With DFT (PBEsol), we obtain for Mg4Cu2In [R-3m] a single-crystal elastic constant C33 of 69.88 GPa, a single-crystal elastic constant C44 of 19.76 GPa, a Poisson's ratio (Voigt–Reuss–Hill average) of 0.382, a longitudinal sound velocity v_l (polycrystalline) of 3.990 km/s, a polycrystalline transverse sound velocity of 1.745 km/s and an elastic Debye temperature θ_D of 222.1 K.

With DFT (PBEsol), we obtain for hexagonal MgHfZn4 [P6/mmm] a single-crystal elastic constant C33 of 129.8 GPa, a single-crystal elastic constant C44 of 33.13 GPa, a Drude plasma energy ħω_p averaged over directions of 5.515 eV, a bare in-plane plasma frequency ω_p,ab of 5.356 eV, a ħω_p,c of 5.822 eV and a ρ × λ (directional average) of 13.23 10⁻¹⁶ Ω m².

Calculations on tetragonal K2TeO4 (potassium tellurate) [I-42m] with DFT (PBEsol) yield a single-crystal elastic constant C33 of 17.45 GPa, a single-crystal elastic constant C44 of 3.18 GPa, a Poisson's ratio (Voigt–Reuss–Hill average) of 0.402, a longitudinal sound velocity v_l (polycrystalline) of 3.050 km/s, a polycrystalline transverse sound velocity of 1.237 km/s and an elastic Debye temperature θ_D of 140.6 K.

Calculations on tetragonal ordered HfSiTe0.5Se0.5 [P4mm] with DFT (PBEsol) yield a single-crystal elastic constant C33 of 70.56 GPa, a single-crystal elastic constant C44 of 68.40 GPa, a Poisson's ratio (Voigt–Reuss–Hill average) of 0.190, a longitudinal sound velocity v_l (polycrystalline) of 4.338 km/s, a polycrystalline transverse sound velocity of 2.683 km/s and an elastic Debye temperature θ_D of 328.4 K.

Calculations on tetragonal ordered HgSn0.5Ge0.5As2 [I-42m] with DFT (PBEsol) yield a single-crystal elastic constant C33 of 78.48 GPa, a single-crystal elastic constant C44 of 30.49 GPa, a highest Γ-point phonon frequency of the simulation cell of 247.5 1/cm, a Poisson's ratio (Voigt–Reuss–Hill average) of 0.334, a longitudinal sound velocity v_l (polycrystalline) of 3.529 km/s and a polycrystalline transverse sound velocity of 1.763 km/s.

With DFT (r2SCAN), we obtain for KBC [P-6m2] a single-crystal elastic constant C33 of 263.6 GPa, a single-crystal elastic constant C44 of 49.41 GPa, a Poisson's ratio (Voigt–Reuss–Hill average) of 0.184, a longitudinal sound velocity v_l (polycrystalline) of 9.406 km/s, a polycrystalline transverse sound velocity of 5.851 km/s and an elastic Debye temperature θ_D of 849.0 K.

With DFT (PBEsol), we obtain for CdTiTeO6 [P312] a single-crystal elastic constant C33 of 132.7 GPa, a single-crystal elastic constant C44 of 33.97 GPa, a Poisson's ratio (Voigt–Reuss–Hill average) of 0.330, a longitudinal sound velocity v_l (polycrystalline) of 5.671 km/s, a polycrystalline transverse sound velocity of 2.855 km/s and an elastic Debye temperature θ_D of 413.1 K.

Calculations on SrMgCu2Zn2 [P-3m1] with DFT (PBEsol) yield a single-crystal elastic constant C33 of 83.67 GPa, a single-crystal elastic constant C44 of 20.68 GPa, a Poisson's ratio (Voigt–Reuss–Hill average) of 0.275, a longitudinal sound velocity v_l (polycrystalline) of 4.276 km/s, a polycrystalline transverse sound velocity of 2.381 km/s and an elastic Debye temperature θ_D of 296.4 K.

Calculations on BaZrV2O8 [P-3m1] with DFT (PBEsol) yield a single-crystal elastic constant C33 of 100.5 GPa, a single-crystal elastic constant C44 of 24.17 GPa, a Poisson's ratio (Voigt–Reuss–Hill average) of 0.330, a longitudinal sound velocity v_l (polycrystalline) of 5.222 km/s, a polycrystalline transverse sound velocity of 2.632 km/s and an elastic Debye temperature θ_D of 345.4 K.

Calculations on Zn2SeTe [P3m1] with DFT (LDA) yield a single-crystal elastic constant C33 of 123.4 GPa, a single-crystal elastic constant C44 of 22.79 GPa, a Poisson's ratio (Voigt–Reuss–Hill average) of 0.305, a longitudinal sound velocity v_l (polycrystalline) of 4.135 km/s, a polycrystalline transverse sound velocity of 2.191 km/s and an elastic Debye temperature θ_D of 252.5 K.

With DFT (PBEsol), we obtain for tetragonal LaPd4In2 [I4/mmm] a single-crystal elastic constant C33 of 172.1 GPa, a single-crystal elastic constant C44 of 32.30 GPa, a Poisson's ratio (Voigt–Reuss–Hill average) of 0.371, a longitudinal sound velocity v_l (polycrystalline) of 4.123 km/s, a polycrystalline transverse sound velocity of 1.867 km/s and an elastic Debye temperature θ_D of 236.0 K.

Calculations on hexagonal Sc4C2SbP [P-6m2] with DFT (PBEsol) yield a single-crystal elastic constant C33 of 220.5 GPa, a single-crystal elastic constant C44 of 70.93 GPa, a Poisson's ratio (Voigt–Reuss–Hill average) of 0.287, a longitudinal sound velocity v_l (polycrystalline) of 6.396 km/s, a polycrystalline transverse sound velocity of 3.493 km/s and an elastic Debye temperature θ_D of 456.5 K.

With DFT (PBEsol), we obtain for tetragonal LaTaAsO [P4/nmm] a single-crystal elastic constant C33 of 135.2 GPa, a single-crystal elastic constant C44 of 59.94 GPa and a Poisson's ratio (Voigt–Reuss–Hill average) of 0.317.

Calculations on rhombohedral CoNiSn4 [R-3m] with DFT (PBEsol) yield a single-crystal elastic constant C33 of 153.6 GPa, a single-crystal elastic constant C44 of 50.49 GPa, a Poisson's ratio (Voigt–Reuss–Hill average) of 0.308, a longitudinal sound velocity v_l (polycrystalline) of 4.363 km/s, a polycrystalline transverse sound velocity of 2.300 km/s and an elastic Debye temperature θ_D of 285.1 K.

Calculations on tetragonal SrLa2Hg3 [P4/mmm] with hybrid DFT (HSE06) yield a single-crystal elastic constant C33 of 69.60 GPa, a single-crystal elastic constant C44 of 23.34 GPa, a Poisson's ratio (Voigt–Reuss–Hill average) of 0.287, a longitudinal sound velocity v_l (polycrystalline) of 2.857 km/s, a polycrystalline transverse sound velocity of 1.562 km/s and an elastic Debye temperature θ_D of 165.5 K.

Calculations on rhombohedral YSc2InN4 [R3m] with DFT (PBEsol) yield a single-crystal elastic constant C33 of 367.2 GPa, a single-crystal elastic constant C44 of 101.1 GPa, a Poisson's ratio (Voigt–Reuss–Hill average) of 0.245, a longitudinal sound velocity v_l (polycrystalline) of 7.672 km/s, a polycrystalline transverse sound velocity of 4.457 km/s and an elastic Debye temperature θ_D of 638.5 K.

With DFT (PBEsol), we obtain for hexagonal La2Ni3Si [P-6m2] a single-crystal elastic constant C33 of 124.2 GPa, a single-crystal elastic constant C44 of 31.95 GPa, a Drude plasma energy ħω_p averaged over directions of 2.925 eV, a bare in-plane plasma frequency ω_p,ab of 3.166 eV, a ħω_p,c of 2.373 eV and a ρ × λ (directional average) of 19.11 10⁻¹⁶ Ω m².

Calculations on tetragonal HfZr4Au [P4/mmm] with hybrid DFT (HSE06) yield a single-crystal elastic constant C33 of 141.3 GPa, a single-crystal elastic constant C44 of 70.13 GPa, a Poisson's ratio (Voigt–Reuss–Hill average) of 0.300, a longitudinal sound velocity v_l (polycrystalline) of 4.292 km/s, a polycrystalline transverse sound velocity of 2.296 km/s and an elastic Debye temperature θ_D of 271.9 K.

Calculations on Al6P3As2Sb [P3m1] with DFT (PBEsol) yield a single-crystal elastic constant C33 of 152.3 GPa, a single-crystal elastic constant C44 of 30.67 GPa, a Poisson's ratio (Voigt–Reuss–Hill average) of 0.279, a Vickers hardness predicted by an empirical model of 5.813 GPa, a longitudinal sound velocity v_l (polycrystalline) of 6.237 km/s and a polycrystalline transverse sound velocity of 3.452 km/s.

With DFT (PBEsol), we obtain for rhombohedral RbYSSe [R3m] a single-crystal elastic constant C33 of 76.15 GPa, a single-crystal elastic constant C44 of 26.59 GPa, a Poisson's ratio (Voigt–Reuss–Hill average) of 0.244, a longitudinal sound velocity v_l (polycrystalline) of 4.288 km/s, a polycrystalline transverse sound velocity of 2.496 km/s and an elastic Debye temperature θ_D of 271.7 K.

With DFT (PBEsol), we obtain for In3GaSb4 [R3m] a single-crystal elastic constant C33 of 84.55 GPa, a single-crystal elastic constant C44 of 19.78 GPa, a Poisson's ratio (Voigt–Reuss–Hill average) of 0.287, a Vickers hardness predicted by an empirical model of 3.320 GPa, a longitudinal sound velocity v_l (polycrystalline) of 3.612 km/s and a polycrystalline transverse sound velocity of 1.973 km/s.

Calculations on tetragonal TaIr3Al2 [P4/mmm] with DFT (PBEsol) yield a single-crystal elastic constant C33 of 414.7 GPa, a single-crystal elastic constant C44 of 161.7 GPa, a Drude plasma energy ħω_p averaged over directions of 6.075 eV, a bare in-plane plasma frequency ω_p,ab of 6.063 eV, a ħω_p,c of 6.099 eV and a ρ × λ (directional average) of 11.83 10⁻¹⁶ Ω m².

With rVV10, we obtain for trigonal Bi2GeSb2Te7 [P-3m1] a single-crystal elastic constant C33 of 45.50 GPa, a single-crystal elastic constant C44 of 27.77 GPa and a Poisson's ratio (Voigt–Reuss–Hill average) of 0.245.

With DFT (PBEsol), we obtain for trigonal ordered Ta0.5Nb0.5W2 [P-3m1] a single-crystal elastic constant C33 of 418.1 GPa, a single-crystal elastic constant C44 of 132.2 GPa, a Drude plasma energy ħω_p averaged over directions of 7.495 eV, a bare in-plane plasma frequency ω_p,ab of 7.485 eV, a ħω_p,c of 7.514 eV and a ρ × λ (directional average) of 8.337 10⁻¹⁶ Ω m².

Calculations on tetragonal BaAl2S4 (barium thioaluminate) [I422] with PBEsol+SOC yield a single-crystal elastic constant C33 of 107.3 GPa, a single-crystal elastic constant C44 of 21.26 GPa, a Poisson's ratio (Voigt–Reuss–Hill average) of 0.257, a longitudinal sound velocity v_l (polycrystalline) of 4.587 km/s, a polycrystalline transverse sound velocity of 2.623 km/s and an elastic Debye temperature θ_D of 297.9 K.

With hybrid DFT (HSE06), we obtain for hexagonal ScNb2B6 [P6/mmm] a single-crystal elastic constant C33 of 466.6 GPa, a single-crystal elastic constant C44 of 265.6 GPa, a Poisson's ratio (Voigt–Reuss–Hill average) of 0.155, a longitudinal sound velocity v_l (polycrystalline) of 10.12 km/s, a polycrystalline transverse sound velocity of 6.469 km/s and an elastic Debye temperature θ_D of 1009 K.

Calculations on tetragonal YZrPt [P4/nmm] with DFT (PBEsol) yield a single-crystal elastic constant C33 of 166.9 GPa, a single-crystal elastic constant C44 of 24.19 GPa, a Drude plasma energy ħω_p averaged over directions of 3.569 eV, a bare in-plane plasma frequency ω_p,ab of 3.818 eV, a ħω_p,c of 3.011 eV and a ρ × λ (directional average) of 13.80 10⁻¹⁶ Ω m².

Calculations on SrLaAl2Si2 [P-3m1] with DFT (PBEsol) yield a single-crystal elastic constant C33 of 82.65 GPa, a single-crystal elastic constant C44 of 52.99 GPa, a Drude plasma energy ħω_p averaged over directions of 3.242 eV, a ħω_p,c of 2.802 eV, a ρ × λ (directional average) of 22.57 10⁻¹⁶ Ω m² and a basal-plane resistivity scaling figure of merit (ρ_0λ) of 19.56 10⁻¹⁶ Ω m².

Calculations on rhombohedral K3LuBr6 [R3] with DFT (PBEsol) yield a single-crystal elastic constant C33 of 14.63 GPa, a single-crystal elastic constant C44 of 6.63 GPa, a Poisson's ratio (Voigt–Reuss–Hill average) of 0.344, a longitudinal sound velocity v_l (polycrystalline) of 2.425 km/s, a polycrystalline transverse sound velocity of 1.182 km/s and an elastic Debye temperature θ_D of 119.1 K.

With hybrid DFT (HSE06), we obtain for tetragonal IrCuAl3 [I4mm] a single-crystal elastic constant C33 of 155.1 GPa, a single-crystal elastic constant C44 of 24.66 GPa, a Poisson's ratio (Voigt–Reuss–Hill average) of 0.370, a longitudinal sound velocity v_l (polycrystalline) of 4.941 km/s, a polycrystalline transverse sound velocity of 2.243 km/s and an elastic Debye temperature θ_D of 312.6 K.

With DFT (PBEsol), we obtain for tetragonal Ti3MoRu2 [P4/mmm] a single-crystal elastic constant C33 of 368.4 GPa, a single-crystal elastic constant C44 of 79.07 GPa, a Drude plasma energy ħω_p averaged over directions of 5.570 eV, a bare in-plane plasma frequency ω_p,ab of 5.886 eV, a ħω_p,c of 4.876 eV and a ρ × λ (directional average) of 9.080 10⁻¹⁶ Ω m².

With revPBE0, we obtain for Pb4CdS5 [R-3m] a single-crystal elastic constant C33 of 89.35 GPa, a single-crystal elastic constant C44 of 25.98 GPa, a Poisson's ratio (Voigt–Reuss–Hill average) of 0.341, a longitudinal sound velocity v_l (polycrystalline) of 3.476 km/s, a polycrystalline transverse sound velocity of 1.708 km/s and an elastic Debye temperature θ_D of 193.5 K.